Simulation summary

Within PBEsol, IrSbP (P21/c) (+1.6% biaxial strain in the (001) plane, other dimensions held) is found to have an effective mass of electrons of 0.51 mₑ. InO6PbSbSr (F-43m) was studied in HSE06, where its effective mass of electrons equals 0.26 mₑ. Ba3N2OZn (P4/mmm) was studied in optB88-vdW, where its effective mass of electrons equals 0.53 mₑ. Within r2SCAN+D3(BJ), aluminum monosulfide (Cmcm) (fixed GaS cell) (remark: doubtful) is found to have an effective mass of electrons of 0.51 mₑ. Within MS-PBEl, CsKS (Pnma) is found to have an effective mass of electrons of 0.33 mₑ. Within r2SCAN+rVV10, C10H12N2 (P21/c) (at 0.5 GPa) is found to have an effective mass of electrons of 1.32 mₑ. R-Nb2O5 (C2/m) was studied in LDA, where its effective mass of electrons equals 0.53 mₑ. Experiment gives Nb2O5 (phase not stated) an electron mass of 3 m_e (density-of-states). Within r2SCAN+D3(BJ), C6H8N8O8 (C2/m) (at 3 GPa) is found to have an effective mass of electrons of 1.36 mₑ. silver tetracyanoborate (P-43m) (under uniaxial strain of -0.8% in the [001] direction) was studied in LDA, where its effective mass of electrons equals 2.89 mₑ. Within PBEsol, CsGaTe2 (Ama2) is found to have an effective mass of electrons of 0.66 mₑ. C6H4ClNO (P21) (at 0.5 GPa) was studied in HSE06+D3(BJ), where its effective mass of electrons equals 5.97 mₑ. Within r2SCAN, Bi2KNaO12Ti4 (Amm2) (remark: doubtful) is found to have an effective mass of electrons of 0.99 mₑ.